compound, symmetry, functional, remark, energy of mixing from Ca2Ag and Ca2Zn in the I4/mcm structure [meV/atom]
Ca8ZnAg3, P422, PET-OMat-S (machine-learned potential), doubtful: the cell and its end members may not have kept one structure, 2.992